Calculated properties

copper cadmium gallium telluride CuCd$_{2}$GaTe$_{4}$ [I$\bar{4}$2m], temperature: 300, carriers: holes, doping: 19; phonons at Γ and the response to a field (r²SCAN+rVV10); relative permittivity ε$_{r}$ (static, AMSET input): 12.1; effective polar optical phonon energy ħω_po: 20 meV
In$_{2}$SbP [I$\bar{4}$2d], temperature: 300, bands: hse06, carriers: electrons, doping: 19; phonons at Γ and the response to a field (r²SCAN); relative permittivity ε$_{r}$ (static, AMSET input): 15.5; effective polar optical phonon energy ħω_po: 31 meV